Computed values

With ωB97X-D3(BJ), we obtain for the gas-phase insertion SiH2I2 + SiHCl → SiH2ISiHClI a r(Si–I) of the reacting bond in the first reactant of 2.41 Å, a Si–I Mayer bond order in the first reactant (reacting bond) of 1.18 and a Si Hirshfeld charge (first reactant) of 0.24 e.